- wurtzite ZnO (P63mc), Mn on Zn's site, charge +1, 4 unpaired electrons, no free-carrier scattering, 1e20 defects/cm³: PBEsol (partly with r2SCAN force constants) + T-matrix and Boltzmann transport (remark: the same calculation in r2SCAN missed its lab check on dopants that give free carriers; the defect's scattering is probably a little low; leaves out scattering by the defect's spin or reorientation; from a small supercell, whose images affect the defect strongly; sensitive to a small gap between the defect's levels) mean phonon-defect scattering rate from the force-constant change alone (1.5 THz) 7.3 ns⁻¹, mean phonon-defect scattering rate from the force-constant change alone (2 THz) 47 ns⁻¹, mean phonon-defect scattering rate from the force-constant change alone (3 THz) 28 ns⁻¹, mean phonon-defect scattering rate from the force-constant change alone (4 THz) 27 ns⁻¹
- silicon, B_Si–Se_Si pair, charge 0, spin 1/2, about Cs symmetry, nucleus: Si with 3 Si at 2.34 to 2.35 Å and 1 Se at 2.53 Å, with the most spin, mean of 2 alike: DD-PBE0 on HSE06 geometries (remark: probably depends on the cell's size) net spin on the atom (in its Voronoi cell) 0.104 electrons
- gallium nitride, In_Ga–Mn_Ga pair, charge state +1, total spin 3/2, approximate point group C1: r2SCAN on HSE06 geometries net spin on all the Ga atoms 0.11 electrons, net spin on all the In atoms 0.01 electrons, net spin on all the Mn atoms 2.89 electrons, net spin on all the N atoms -0.01 electrons
- amorphous InGaZnO4 of low density (5.24 g/cm³), In atom (neighbours O at 2.02, 2.11, 2.11 and 2.19 Å; nearest metal Ga at 3.12 Å; 1.82 Å from the defect) at an O vacancy with one H 4.1 Å away (charge 0; as H on metal; the missing O was bonded to 2 In and 1 Zn; the metals nearest to the vacant site are In at 1.8 Å, In at 1.9 Å, Zn at 2.2 Å, Zn at 2.5 Å and In at 3.5 Å): r2SCAN meta-GGA (remark: a learned potential made the glass; this form is never the stable one in HSE06) net s spin on the atom (in its PAW sphere) 0.020 electrons, net p spin on the atom (in its PAW sphere) 0.034 electrons, net d spin on the atom (in its PAW sphere) 0.011 electrons
- an N vacancy near the interface of Si3N4 on the polar faces of Al0.25Ga0.75N, 5.8 Å into the Al0.25Ga0.75N from interface 2, the N face, (000-1), of Al0.25Ga0.75N against Si3N4, total charge +2, reaction: H in the N vacancy → the vacancy + H on a nearby anion: HSE06 hybrid DFT (remark: one path at one site in one model; not checked against measurements) forward barrier 2.23 eV
- alpha-Al2O3 (R-3c), Ga on Al's site next to Mg on Al's site, charge 0, spin 1/2, about C1 symmetry: HSE06 hybrid DFT net spin on all the Al atoms -0.01 electrons, net spin on all the Ga atoms 0.00 electrons, net spin on all the Mg atoms 0.00 electrons, net spin on all the O atoms 1.02 electrons
- S vacancy with added F near the interface of amorphous HfO2 on monolayer WS2, within 1L WS2, 1.5 Å away from interface no. 1: HISS (remark: one site in one model; the same calculation in HSE06 missed its lab check) transition level above valence band of monolayer WS2 (+1/0) 1.14 eV
- clean W(110) single-crystal surface, ordered monolayer of the carboxylic acid C8H8O2 (R-COOH → RCOO* + ½ H2, R = benzyl), surface density 3.54 molecules per nm², 1 in each cell: rev-vdW-DF2 (remark: this kind of calculation missed its lab check; such changes were mostly too negative) change in work function on coating -1.73 eV
- the aqueous cleavage of the Si-Si bond of Si(OH)3-SiF3 (a cluster model of silicon) by HF2⁻, 3 further explicit waters, etchant at 1 mol/L, associative path: PBE0-D3(BJ)/SMD//B3LYP-D4 (remark: this method missed its lab check) Gibbs energy of the product complex relative to the separated reactants (25 °C) -95.9 kJ/mol
- germanium at the coincidence-lattice interface of rhodium (111) with the (0001) face of β-phase Si3N4, 1 solute per 1.56 nm², 25:3 surface unit cell match, twist angle 30°, Si3N4 strain 2% and 2%: GGA-PBEsol (remark: the same calculation in r2SCAN missed its lab check; an idealized interface, with no sites tried inside the Si3N4; the fracture surfaces are metastable) Rice-Wang change in the work of separation per solute atom (negative if embrittling) (solute on the Rh fracture surface) -0.10 eV
- a single Cr adatom at a B step (with a triangular microfacet) of Cu(111): transition-state theory on r2SCAN+rVV10 (remark: this method missed its lab check on barriers; the prefactor is assumed, and may be tenfold off) rate per path of descending the step by exchange (25 °C) 2.3e+07 s⁻¹, rate per path of descending the step by exchange (100 °C) 2.1e+08 s⁻¹, rate per path of descending the step by exchange (250 °C) 2.7e+09 s⁻¹, rate per path of descending the step by exchange (400 °C) 1.1e+10 s⁻¹
- amorphous In-Ga-Zn-O (In:Ga:Zn = 4:1:1), O atom (bonded to 4 In; 3.58 Å from the defect) at an O vacancy with one H 3.6 Å away (charge -1; as H on metal; the missing O was bonded to 2 In, 1 Ga and 1 Zn; the metals nearest to the vacant site are Zn at 1.8 Å, In at 1.8 Å, Zn at 2.5 Å, In at 2.7 Å and In at 3.5 Å): r2SCAN meta-GGA (remark: such values missed their lab check; a learned potential made the glass; it may ionize in a larger cell; metals trap two of the electrons, and in HSE06 such forms are almost never as stable as charge +1) quadrupole coupling C_Q of ¹⁷O 2.34 MHz, field-gradient asymmetry η 0.70
- indium gallium oxide (amorphous, 1 In per 5 Ga), O atom (bonded to 3 Ga; 2.49 Å from the defect) at interstitial H (charge -1; as a hydroxyl; nearest metals Ga at 2.6 Å, Ga at 2.6 Å, Ga at 2.8 Å, Ga at 2.8 Å and In at 3.0 Å): r2SCAN meta-GGA (remark: not checked against measurements; a learned potential made the glass; the structure isn't a minimum in HSE06; metals trap two of the electrons, and in HSE06 such forms are almost never as stable as charge +1; includes a lasting rearrangement of the glass; without the cell's charged background, about 0.2 eV higher per unit of positive charge; with the core hole its sign may differ) initial-state O 1s binding-energy shift (relative to its element's mean in the defect-free film) 0.08 eV, initial-state O 1s binding-energy shift (relative to the same atom without the defect) -0.06 eV
- CdF2(111), reaction Cd* + 2 F* + Sn(acac)2(g) → Cd vacancy + CdF(acac)(g) + SnF(acac)(g) at a top Cd atom (originally bonded to 7 F), 1.50 nm² cell: ωB97M-V//r2SCAN+rVV10 (remark: r2SCAN+rVV10 missed its lab check on which materials etch) overall reaction energy per atom removed 4.13 eV
- Sc,P:HfO2, orthorhombic Pbcn, 9.38% Sc + 9.38% P on cation sites, no applied stress, one SQS realization with cell contents Hf26Sc3P3O64: r2SCAN+rVV10 effective coordination number of O 2.6, mean bond length of O 1.998 Å
- the reaction Rh(acac)(cod)* → Rh(acac)* + cod* on Rh(111) precovered with 5.1 H per nm², 1.57 nm² cell, acac: acetylacetonate, cod: 1,5-cyclooctadiene: r2SCAN+rVV10//rev-vdW-DF2 (remark: the same calculation in rev-vdW-DF2 missed its lab check on clean surfaces' barriers; the clean surface's value is doubtful; only an estimate, as no saddle converged; the slab's lower magnetic state isn't used; it binds differently on the clean surface) energy of the transition state less that on the clean surface, both relative to the gas 0.77 eV
- Mo(NH3)P(PF3)3* decomposition to Mo(NH3)(PF3)3* + P* over Mo/N-terminated β-Mo2N(001): harmonic transition-state theory on RPBE//rev-vdW-DF2 (remark: the barrier may be too low, as DFT didn't follow the whole path) log10 of the forward rate constant in s⁻¹ (200 °C) 7.4, log10 of the forward rate constant in s⁻¹ (300 °C) 8.2, log10 of the forward rate constant in s⁻¹ (400 °C) 8.8, log10 of the backward rate constant in s⁻¹ (300 °C, per site at unit coverages) 4.2
- Ge(100)-(2×1), with one F on each dimer atom, etch step (*Ge)2(*GeF)GeF + H2O(g) + H2O(g) → (*Ge)2(*GeF)Ge(OH) + HF(g) + H2O(g) (H2O replacing F, with a second H2O as the proton's relay), 1.28 nm² cell: HSE06-D3(BJ)//r2SCAN+rVV10 with a CCSD(T) cluster correction (remark: r2SCAN+rVV10 missed its lab check on barriers) activation barrier (from the adsorbed state) 0.50 eV, transition-state energy (relative to the separated reactants) -0.79 eV, reverse barrier (from the adsorbed products) 0.27 eV, overall barrier (largest rise from any state to a later one, desorption included) 1.40 eV
- rutile GeO2 (P42/mnm) with F on 2.08% of the O sites (1.5×10²¹ cm⁻³), periodic array of neutral dopants, at the undoped r2SCAN lattice, no spin-orbit coupling: TASK on r2SCAN geometries (remark: not checked against measurements) Fermi level above the conduction band edge (undoped host with as many electrons in rigid bands) 1.215 eV, density of states at the Fermi level (undoped host with as many electrons in rigid bands) 2.4e+21 per eV per cm³
- polar orthorhombic (Pca21) ZrO2 with Pr on 6.25% of the cation sites and compensating vacancies on 1.56% of the O sites, stress-free, one quasi-random Zr30Pr2O63 cell, uniform polarization reversal through the tetragonal structure: HSE06 on r2SCAN+rVV10 geometries (remark: not checked against measurements) switching barrier 40.5 meV per formula unit
- Nb-doped KTaO3 perovskite (2 Nb replacing Ta per 8 f.u.), single SQS, zero stress, space group P4mm, pseudocubic axes a ≤ b ≤ c: DFT-LDA (remark: not checked against measurements) lattice constant a 3.956 Å, lattice constant b 3.956 Å, lattice constant c 3.961 Å, volume per formula unit 61.99 Å³, mean bond angle at the anions that join octahedra 178.8 degrees
- single arsenic vacancy near the interface of fully strained In0.5Ga0.5P on (001)-oriented GaAs, depth 4.9 Å in GaAs from interface 1, 4 Ga nearest neighbours: HSE06 hybrid DFT (remark: one site in one model; the defect moves or rebonds away from this site) net spin moment (charge state -2) 1 μB, shortest distance across the vacancy, Ga-Ga (charge state -2) 2.47 Å, largest Hirshfeld spin of one atom, on Ga (charge state -2) 0.19 μB
- beta-silicon nitride (No. 176), Tc_Si center, charge 0, spin 1/2, about Cs symmetry, nucleus: Si with 4 N at 1.71 to 1.75 Å, 3.27 Å from the atom with the most spin, mean of 2 alike: DD-PBE0 on HSE06 geometries net spin on the atom (in its Voronoi cell) 0.006 electrons
- cubic BN (F-43m) with Ge on 1.56% of the N sites (1.3×10²¹ cm⁻³), periodic array of neutral dopants, at the undoped r2SCAN lattice, site symmetry 3m, no spin-orbit coupling: HSE06 on r2SCAN geometries (remark: not checked against measurements; another form is close in energy, and other methods may prefer it; other states lie between the host-like edges) calculated change in the band gap on doping (between the host-like band edges) 0.185 eV, calculated gap between the doped cell's filled and empty bands (at the sampled k-points) 1.109 eV